First-principles data

An isolated sheet of Ga₆Se₅S was studied in r2SCAN, where its lattice constant a equals 3.742 Å, its lattice constant b equals 19.44 Å and its height between the outermost atoms equals 4.794 Å. WMoTe₄ (#187) was studied in HSE06, where its calculated widest gap near the Fermi level equals 1.183 eV and its calculated gap between filled and empty levels equals 1.183 eV. Within PBE, La6YLuO12 (R-3) is found to have a calculated band gap of 3.88 eV. Within PET-MAD-S 1.6+D3(BJ) (machine-learned potential), the (100) surface of Cd2ZnS3 (I-4m2) (6.1 Å film) is found to have a surface energy of 0.65 J/m². Within PBE, Ge₃Si₇ (#44) is found to have a formation energy of 0.02 eV per atom. A neutral V_Al center in HfAl (#123) (32-atom cell, Al-rich growth conditions) was studied in PBE, where its formation energy equals 2.49 eV. TiCuAl₂ (#44) was studied in PBE, where its volume equals 15.1 Å³ per atom. Within SevenNet-l3i5 (machine-learned potential), LaGeSi (#119) is found to have a volume of 23.1 Å³ per atom.